Compound; Space group; System; Method; Remark; Result
GaP; F-43m; interstitial Na at the coherent twin boundary on (111), a rotation twin, charge +1; r²SCAN (VASP); -; "Bader charge of Na (on the lowest site in the fault) 0.8 e; shortest Na-P distance (on the lowest site in the fault) 2.626 Å; Bader charge of Na (far from the fault) 0.8 e; shortest Na-Ga distance (far from the fault) 2.561 Å"
α-cristobalite SiO2(101) surface with 4.9 single silanol groups per nm²; -; "gain peak (mostly the O-H stretch of hydrogen-bonded OH bonded to Si; the higher in wavenumber of 2 such) in the infrared difference spectrum (after less before, reacting groups only, field normal to the surface, 20 cm-1 line width) of the step Hf-O-H* + GaMe3 → Hf-O-GaMe2* + CH4 (earlier: HfCl4 binds at O-H and loses Cl as HCl, then H2O replaces the grafted group's Cl with OH, releasing HCl (three times)), in-plane cell area of 1.6 nm²"; r²SCAN+rVV10; "such values missed their lab check in r2SCAN+rVV10; the product may have lower forms"; harmonic wavenumber 3440 cm-1
Ge(110), with one H on each top Ge atom, after replacing 6.6 H per nm² by Br; -; removal of one surface atom as GeBr(g), 1.36 nm² cell; RPBE//r²SCAN+rVV10; "not checked against measurements; an upper bound"; removal energy (at the easiest site found, with any ligands taken from the surface) 2.21 eV
a Si vacancy near the interface of nitrided SiO2 on the polar faces of 4H-SiC; -; 0.6 Å into the 4H-SiC from interface 1, the Si face, (0001), of 4H-SiC against nitrided SiO2, at a site bonded to 3 C + 1 N; hybrid DFT (HSE06); "one site in one model; the defect moves or rebonds away from this site; this method missed its lab check"; effective correlation energy U (charge +1) 0.48 eV
otherwise H-terminated Si(110); -; reaction CH3* + H* → CH4(g) (recombinative desorption) at two top atoms that face each other across a trough (Si-CH3 and Si-H), A = 1.25 nm² per surface cell; transition-state theory on rev-vdW-DF2//r²SCAN+rVV10; r2SCAN+rVV10 missed its lab check on barriers; "log10 of the rate constant of crossing the barrier in s⁻¹ (from the start of the path, 400 °C) -6.9; log10 of the rate constant of crossing the barrier in s⁻¹ (from the start of the path, 600 °C) -2.2; log10 of the rate constant of crossing the barrier in s⁻¹ (from the start of the path, 800 °C) 0.7; log10 of the rate constant of crossing the barrier in s⁻¹ (from the start of the path, 1000 °C) 2.7"
H out-diffusion at Al-terminated NiAl(100); -; 0–2.15 Å → surface step for the most weakly bound of 10.6 H nm⁻² (7/cell), between the most stable sites of each, other adatoms on the surface, no tunneling; RPBE + harmonic transition-state theory on rescaled rev-vdW-DF2 geometries and vibrations; not checked against measurements; "log10 of the rate constant in s⁻¹ (200 °C) 12.4; log10 of the rate constant in s⁻¹ (300 °C) 12.5; log10 of the rate constant in s⁻¹ (400 °C) 12.7"
boron phosphide layer on WSSe (S bottom, W middle, Se top) in AbA Ca stacking; -; stacking written from the bottom layer up, anion sites capitalized, lattice mismatch fully accommodated by strain; rev-vdW-DF2; not checked against measurements; "electrostatic potential step (vacuum above minus below) 844.5 mV; interlayer breathing mode of rigid layers 49.9 cm-1"
adsorbed SiH3N(CH3)2 on Sc–Si-terminated ScSi(010) (lattice constants ordered c < a < b); -; -; r²SCAN+rVV10//rev-vdW-DF2; "the same calculation in rev-vdW-DF2 missed its lab check; some starts fell apart, so it may be short-lived"; "adsorption energy (negative if bound) -1.85 eV; formation energy (against CH4(g), NH3(g), SiH4(g) and H2(g)) 0.00 eV"
bare m-HfO2(001) surface; -; "Cl atom (bonded to Si, and to 2 Hf of the surface; one of 2 alike) of intact adsorbed SiCl4, areal coverage of 0.95 per square nanometer"; PBEsol ΔSCF on r²SCAN+rVV10 geometries; "not checked against measurements; the surface is metastable, as it has a lower form; at best metastable, as a reacted form is lower"; core-level Cl 2p3/2 binding-energy shift (relative to Cl bonded to Si in gaseous SiCl4) -2.01 eV
reactant complex of the gas-phase protolysis Hf(N(CH3)2)3Cp + CH3OH → Hf(N(CH3)2)2(CH3O)Cp + HN(CH3)2; -; spin multiplicity 1; PBE0-D3(BJ)//ωB97X-D3(BJ); not checked against measurements; enthalpy at 298 K relative to the separated reactants -30.8 kJ/mol
magnesia; Fm-3m, no. 225; O self-interstitial, spin-polarized, total moment 0 μB at charge state 0 and 1 μB at charge state -1; HISS; "one charge is never the lowest (negative U); this method missed its lab check"; "transition level above valence band (0/-1) 5.92 eV; transition level below conduction band (0/-1) 1.89 eV"
isolated Ar atom on unsupported monolayer MoSe2 (1H phase) with one upper-surface Se vacancy; -; -; HSE06-D3(BJ) on r²SCAN+rVV10 geometries; r2SCAN+rVV10 missed its lab check on the few such cases measured; "adsorption energy (in its physisorption well on the upper side, negative if bound) -0.197 eV; adsorption energy (in its physisorption well on the way out below, negative if bound) -0.130 eV"